compound & space group & functional & remark & alloy formation enthalpy from the P1 parent compounds KHTe and KHS [meV per atom] \\
\hline
monoclinic K2H2TeS & Cm, No. 8 & r²SCAN & doubtful & 8.200 \\